We ran HSE06 on r2SCAN geometries on Te-doped AlN (P63mc, 6.25% of N sites substituted, 3.0×10²¹ cm⁻³) (periodic array of neutral dopants, at the undoped r2SCAN lattice, no spin-orbit coupling) (remark: not checked against measurements; the structure may be peculiar to so small a cell) and found that its calculated mean energy of the lowest majority-spin impurity band in the gap above the valence band edge is 0.21 eV, its calculated bottom of the lowest majority-spin dopant-induced band in the gap, with respect to the VBM is -0.08 eV, its calculated top of the lowest impurity band in the majority-spin channel in the band gap, measured from the valence band maximum is 1.40 eV, its occupancy f of the lowest majority-spin impurity band (IB) in the gap is 100 %, its Te contribution to the lowest impurity band within the band gap, majority-spin channel is 45 % and its Te-neighbor share of the lowest majority-spin in-gap impurity band is 8 %.

When cubic BN (F-43m) with Ge on 3.12% of the N sites (2.7×10²¹ cm⁻³) (periodic array of neutral dopants, at the undoped r2SCAN lattice, site symmetry 3m, no spin-orbit coupling) is calculated with DFT-r2SCAN (remark: not checked against measurements; another form is close in energy, and other methods may prefer it), the calculated mean energy of the lowest majority-spin impurity band in the gap above the valence band edge is 1.62 eV, the calculated bottom of the lowest majority-spin dopant-induced band in the gap, with respect to the VBM is 1.37 eV, the calculated top of the lowest impurity band in the majority-spin channel in the band gap, measured from the valence band maximum is 2.01 eV, the occupancy f of the lowest majority-spin impurity band (IB) in the gap is 100 %, the Ge contribution to the lowest impurity band within the band gap, majority-spin channel is 33 % and the Ge-neighbor share of the lowest majority-spin in-gap impurity band is 28 %.